Computed values

B2Fe (Pnma) by PBEsol → density 6.10 g/cm³, energy above competing phases -69 meV/atom
Ge8Ni7Rh (P-1), (-111) surface by r2SCAN → adsorption energy of whole N2 in r2SCAN -0.59 eV
Mo3NaSe3 (P63/m) by r²SCAN+rVV10 → shear modulus 25 GPa, Young's modulus 63 GPa
La2C2Se (C2/c), (101) surface by the study of adsorption in HSE06 (starting from r²SCAN's structures) → adsorption energy of H by HSE06 -0.12 eV
CaLaCrMoO6 (Pc) by r²SCAN+U → bulk modulus 186 GPa
MoO4Zn (P2/c) by HSE06 → net magnetic moment 0.00 μB/atom
Ag2CdS2Se2Si (C2), (100) surface by the study of adsorption in HSE06 (starting from r²SCAN's structures) → adsorption energy of H by HSE06 1.61 eV
AgAlP2S6 (C2) by r²SCAN+D4 → volume 20.4 Å³/atom